Computed values

| crystal | symmetry | theory | remark | result | lab value |
|---|---|---|---|---|---|
| tetragonal BaTiO$_3$ (100)/rhombohedral NaTmS$_2$ (10-14) | - | r2SCAN+rVV10 | - | separation work 1.76 J/m2; shortest interatomic distance across the interface 2.36 angstrom; interface dipole barrier -0.124 eV | - |
| trigonal ZrSe$_2$ (0001)/cubic CsPbCl$_3$ (110) junction | - | r2SCAN+rVV10 with HSE06 band edges | - | VBO (film − the substrate) -0.853 eV; CBO (film − the substrate) -1.56 eV | - |
| orthorhombic Ag2BaSnSe4(010) on a cubic Ge(111) substrate | - | r2SCAN+rVV10 with HSE06 band edges | - | VBO (film − the substrate) -0.205 eV; CBO (film − the substrate) -0.00357 eV | - |
| interface between Cu (001) and ZrO$_2$ (100) (polar orthorhombic hafnia type) | - | r2SCAN+rVV10 | this method failed a lab check: a work of adhesion's change between two substrates | ideal work of separation (W$_{sep}$) 1.05 J/m2; work of adhesion (lesser of the work of separation and twice the metal surface energy) 1.05 J/m2; angle of contact 119 degrees | Cu on ZrO2: work of adhesion = 0.65 J/m² (liquid metal) |
| perovskite Ti$_3$AlC (100)/fcc Cu (100) | - | r2SCAN+rVV10 | - | separation work 3.40 J/m2; shortest interatomic distance across the interface 2.07 angstrom; Φ(film) − Φ(substrate) -0.121 eV | - |
| monolayer antimonene on Zn(0001) | - | r2SCAN+rVV10 | - | energy per unit area to separate the interface into unrelaxed slabs 0.466 J/m2; monolayer–substrate separation 3.04 angstrom; contact work function 4.44 eV; change in vacuum level upon adsorption of the 2D material -0.193 eV | - |
| hexagonal Ta$_4$AlC$_3$ (0001) on top of cubic SrO (100) | - | r2SCAN+rVV10 with HSE06 band edges | this method failed a lab check: a barrier's change between two metals on one substrate | Schottky barrier to the conduction band 1.54 eV; Schottky barrier to the valence band 3.23 eV | - |
| Fm-3m Pd(110) on R-3c NdAlO3(10-14) | - | r2SCAN+rVV10 | - | shortest interatomic distance across the interface 2.00 angstrom; interface dipole barrier 0.361 eV | - |
| R-3m MgCN2(01-12) on I41/a CaMoO4(001), fit 2 | - | r2SCAN+rVV10 with HSE06 band edges | - | VBO (film − the substrate) 2.36 eV; CBO (film − the substrate) 2.57 eV | - |
| Ir3Co on amorphous Al2O3 | - | r2SCAN | a learned potential made the glass | separated-electrode WF 5.03 eV; work per unit area to separate the interface without relaxation 1.51 J/m2 | - |
| chalcopyrite AgAlTe$_2$ (101)/tetragonal LaCuOS (102) junction, fit 2 | - | r2SCAN+rVV10 with HSE06 band edges | - | VBO (film − the substrate) -0.427 eV; CBO (film − the substrate) -1.32 eV | - |
| Y$_2$Ga$_7$ | P-3m1, no. 164 | r2SCAN+rVV10 | - | r2SCAN+rVV10 work of adhesion W$_{ad}$ with Cu(111) 2.20 J/m2; Cu(111) interface energy σ$_{int}$ from r2SCAN+rVV10 0.66 J/m2; wetting ratio with the copper (111) surface calculated using r2SCAN with the rVV10 van der Waals correction 0.592 | - |
| BaTe$_2$O$_6$ | Cmcm, no. 63 | r2SCAN | - | mean atomic volume 15 Å^3/atom | - |
| tetragonal Cr$_5$B$_3$ (112)/Td-TaIrTe$_4$ (001) | - | r2SCAN+rVV10 | - | separation work 1.95 J/m2; shortest interatomic distance across the interface 2.47 angstrom; Φ(film) − Φ(substrate) -0.618 eV | - |
| hexagonal Dy (10-11)/cubic CaO (100) | - | r2SCAN+rVV10 | this method failed a lab check: work of separation | separation work 1.16 J/m2 | - |
| bcc Ta (110)/orthorhombic GeS (100) | - | r2SCAN+rVV10 | - | shortest interatomic distance across the interface 2.40 angstrom; interface dipole barrier -0.188 eV | - |
| β-(Al$_{0.125}$Ga$_{0.875}$)$_2$O$_3$/β-AlGaO$_3$ heterojunction, (001) orientation, at the in-plane lattice constant of β-AlGaO$_3$ | - | a dielectric-dependent hybrid + SOC | - | CBO (second layer − the first layer) 0.786 eV; computed band gap of the first layer 5.45 eV; computed band gap of the second layer 6.35 eV | - |
| Sc$_6$Sn$_2$O | P-3m1, no. 164 | r2SCAN | the crystal is unstable | −ΔE for reaction with Mg(s) 0.20 eV per Mg atom | - |
| cubic RbCl (110)/rhombohedral BaTiO$_3$ (11-20) junction | - | r2SCAN+rVV10 with HSE06 band edges | - | VBO (film − the substrate) -1.02 eV; CBO (film − the substrate) 1.60 eV | - |
| R-3m Pt3Te4(0001) on Amm2 La4O4Se3(100) | - | r2SCAN+rVV10 | this method failed a lab check: work of separation | separation work 0.372 J/m2 | - |
| I4/mcm TlSe(100) on Fd-3m Ge(111) | - | r2SCAN+rVV10 | - | separation work 1.15 J/m2; shortest interatomic distance across the interface 2.36 angstrom; interface dipole barrier 0.258 eV | - |
| TlW electrode on HfSiO$_4$ | - | r2SCAN | a learned potential made the glass; this method failed a lab check: effective work function on HfO₂ | eWF 4.08 eV | - |
| tetragonal NbTe$_4$ (110) on top of rhombohedral YOF (0001) | - | r2SCAN+rVV10 with HSE06 band edges | this method failed a lab check: a barrier's change between two metals on one substrate | Schottky barrier to the conduction band 3.18 eV; Schottky barrier to the valence band 3.48 eV | - |
| monoclinic Nb$_2$O$_5$ (100)/monoclinic Bi$_2$O$_3$ (010) | - | r2SCAN+rVV10 | - | separation work 0.608 J/m2; shortest interatomic distance across the interface 1.83 angstrom; interface dipole barrier 1.83 eV | - |